Ti5Se4 in I4/m, Zr substituting for Ti (7-fold site), 1 in 15
functional: OFR2
density of states within about 0.4 eV of the Fermi energy: 0.777 states/eV per atom

In4Ga4SSe7 in P1, neutral Se interstitial, 32-atom cell
functional: r2SCAN+D3(BJ)
theoretical largest E_g near the Fermi energy: 0.889 eV
theoretical E_LUMO − E_HOMO: 0.889 eV

tetragonal Hg3MgS4 in No. 115
functional: HSE06 hybrid DFT
remark: doubtful: two programs disagree under PBEsol
c lattice constant: 11.64 Å

tetragonal SnIn3Sc12 in No. 123, Ga at the In position (GaIn) (site 1 of 2), site fraction 1/6
functional: r2SCAN+rVV10
remark: doubtful: the average over energy may be far from the value at the Fermi level itself, and can even change the other way
density of states within about 0.4 eV of the Fermi energy: 1.439 states/eV per atom